DFT results

ordered HfS1.5Te0.5, substitutional antimony on the tellurium site in a sheet, 1 out of 6 by PET-OMat-S (machine-learned potential) => substitution energy 1.39 eV
MgPb2Sn2S5 (space group R3m) by r²SCAN+SOC => electronic density of states near the Fermi level (within about 0.2 eV) 0.018 states/eV per atom
ordered W0.4Mo0.6Se2, substitutional tantalum on the molybdenum site (site 3 of 3) in a sheet, 11.1% Ta substitution by DFT (PBEsol) => vacuum work function 5.35 eV
Ti2VSn2S10 (space group C2/m), atomically thin sheet, 2-layer by DFT (r2SCAN) => valence band maximum below the vacuum level 6.47 eV
Nb4VN5 (space group P-6m2) by DFT (r2SCAN) => electronic density of states near the Fermi level (within about 0.4 eV) 0.150 states/eV per atom
MnC2N2S2 (space group P-1), neutral S vacancy, 28-atom cell, from the pure elements by DFT (LDA) (remark: doubtful: it includes the strain energy of another functional's geometry) => E_f 1.85 eV
Ag5Cu (space group P4/mmm) by DFT (r2SCAN) => cell volume per atom 16.3 Å³ per atom
LiTiNO (space group Pmmn), neutral antisite titanium on the lithium sublattice, 32-atom supercell, referenced to the pure elements by DFT (r2SCAN) (remark: doubtful: it includes the strain energy of another functional's geometry) => E_f -1.03 eV
NiBiSe (space group P213), (001) facet, 12.3 Å thick layer by HISS => calculated band gap E_g 0.00 eV
Ta9VGe6 (space group Amm2), neutral Ta-on-Ge antisite (site 1 of 4), 32-atom cell by DFT (r2SCAN) => mean radial shift ⟨Δr⟩ of the defect's first neighbours (negative if inward) 0.006 Å, largest host-atom relaxation distance 0.185 Å
NiAgAl3 (space group R3m), (11-20) facet, 8.5 Å thick layer by rev-vdW-DF2 => vacuum work function 4.32 eV
Sr6PtBi2 (space group P-62m), neutral antisite strontium on the bismuth sublattice, 27-atom supercell, referenced to the pure elements by DFT (PBEsol) => E_f 3.36 eV